Compound & System & Functional & Remark & Result \\
\hline
reaction Ru(dmpd)2* → Ru(CH3C(CH2)CHC(CH2)CH2)(dmpd)* + H* on Ru(10-15) precovered with 1.2 dmpd per nm² & 1.69 nm² cell, dmpd: 2,4-dimethylpentadienyl & harmonic transition-state theory on optB88-vdW//rev-vdW-DF2 & the same calculation in rev-vdW-DF2 missed its lab check on clean surfaces' barriers; an adsorbed state may be short-lived; may be too fast, as any rise to the separated fragments isn't counted & log10 k$_{fwd}$ (s⁻¹) at 200 °C 9.6; log10 k$_{fwd}$ (s⁻¹) at 300 °C 10.1; log10 k$_{fwd}$ (s⁻¹) at 400 °C 10.5 \\
reaction Hf(N(CH3)2)3(NH3)(Cp)* → Hf(N(CH3)2)3(NH2)(Cp)* + H* on Hf/N-terminated HfN(100) & - & harmonic transition-state theory on optB88-vdW//rev-vdW-DF2 & the same calculation in rev-vdW-DF2 missed its lab check on barriers; a much lower path may exist & log10 k$_{fwd}$ (s⁻¹) at 200 °C -4.4; log10 k$_{fwd}$ (s⁻¹) at 300 °C -1.5; log10 k$_{fwd}$ (s⁻¹) at 400 °C 0.5; log10 of the reverse reaction rate per site in s⁻¹ at unit coverages and 300 °C -17.1 \\
reaction Ni(dmap)* → Ni(CH3N(CH3)CH2C(CH3)O)* + H* on Al-terminated NiAl(100) & dmap: 1-dimethylamino-2-propoxide & harmonic transition-state theory on RPBE//rev-vdW-DF2 & the barrier may be too low, as DFT didn't follow the whole path & log10 k$_{fwd}$ (s⁻¹) at 200 °C 0.8; log10 k$_{fwd}$ (s⁻¹) at 300 °C 3.1; log10 k$_{fwd}$ (s⁻¹) at 400 °C 4.8; log10 of the reverse reaction rate per site in s⁻¹ at unit coverages and 300 °C 4.4 \\
reaction Ti(N(CH3)2)4* → Ti(CH3NCH2)(N(CH3)2)3* + H* on Si/Ti-terminated Ti5Si3(0001) & - & harmonic transition-state theory on r²SCAN+rVV10//rev-vdW-DF2 & the same calculation in rev-vdW-DF2 missed its lab check on barriers; run without spin, with rev-vdW-DF2's change with spin added; the program warned about an electronic state & log10 k$_{fwd}$ (s⁻¹) at 200 °C 6.4; log10 k$_{fwd}$ (s⁻¹) at 300 °C 7.3; log10 k$_{fwd}$ (s⁻¹) at 400 °C 8.0; log10 of the reverse reaction rate per site in s⁻¹ at unit coverages and 300 °C -3.4; common logarithm of the reaction probability per molecule striking the surface from the gas at 300 °C 0.0 \\
CC(O)CHC(CF$_2$)O* → CCCHC(CF$_2$)O* + O* step on a θ-CuAl$_2$(101) slab with mixed Al/Cu termination & - & harmonic transition-state theory on optB88-vdW//rev-vdW-DF2 & the same calculation in rev-vdW-DF2 missed its lab check on barriers & log10 k$_{fwd}$ (s⁻¹) at 200 °C 6.3; log10 k$_{fwd}$ (s⁻¹) at 300 °C 7.6; log10 k$_{fwd}$ (s⁻¹) at 400 °C 8.6; log10 of the reverse reaction rate per site in s⁻¹ at unit coverages and 300 °C -3.8 \\
reaction N2H4* → 2 NH2* on Rh(111) precovered with 1.3 hfac per nm² & 1.57 nm² cell, hfac: hexafluoroacetylacetonate & harmonic transition-state theory on RPBE//rev-vdW-DF2 & - & log10 k$_{fwd}$ (s⁻¹) at 200 °C 8.6; log10 k$_{fwd}$ (s⁻¹) at 300 °C 9.5; log10 k$_{fwd}$ (s⁻¹) at 400 °C 10.2; log10 of the reverse reaction rate per site in s⁻¹ at unit coverages and 300 °C 0.6 \\
SiClI$_2$* → SiI$_2$* + Cl* on the Ni/Si-terminated NiSi(010) surface (lattice parameters b < a < c) & - & harmonic transition-state theory on rev-vdW-DF2 & this method missed its lab check on barriers & log10 k$_{fwd}$ (s⁻¹) at 200 °C 8.6; log10 k$_{fwd}$ (s⁻¹) at 300 °C 9.3; log10 k$_{fwd}$ (s⁻¹) at 400 °C 9.8; log10 of the reverse reaction rate per site in s⁻¹ at unit coverages and 300 °C 2.1 \\
reaction MoCp2Cl2* → Mo(cyclo[CCHCHCHCH])CpCl2* + H* on Mo(110) precovered with 11.4 O per nm² & 1.75 nm² cell & harmonic transition-state theory on r²SCAN+rVV10//rev-vdW-DF2 & the same calculation in rev-vdW-DF2 missed its lab check on clean surfaces' barriers; the layer has a lower arrangement that the search missed; the layer rearranges into a higher form than its reference, and a lower one may exist; may be too fast, as any rise to the separated fragments isn't counted & log10 k$_{fwd}$ (s⁻¹) at 200 °C -1.7; log10 k$_{fwd}$ (s⁻¹) at 300 °C 0.8; log10 k$_{fwd}$ (s⁻¹) at 400 °C 2.6 \\